DFT results

We ran r²SCAN on CoPd3Pt3 [R3m] (with the lattice vectors of CoPd3Ni3) and found that its N(E) within ~0.2 eV of E_F is 1.150 states/eV per atom, its spin polarization near the Fermi level is -16.15 % and its maximum spin magnetic moment on a single atom is 2.071 μB.